DFT results

PET-OMat-S (machine-learned potential) gives MgNi4S6 [R-3] (remark: without LO-TO splitting) a highest Γ-point phonon frequency of 380 1/cm.